Simulation summary

Ca2Rh5GeSi2 [P4/mbm] by r²SCAN => interband imaginary permittivity ε″ at 0.5 eV 32, interband imaginary permittivity ε″ at 0.75 eV 24, interband imaginary permittivity ε″ at 1 eV 37, interband imaginary permittivity ε″ at 1.25 eV 25, interband imaginary permittivity ε″ at 1.5 eV 25, interband imaginary permittivity ε″ at 2 eV 19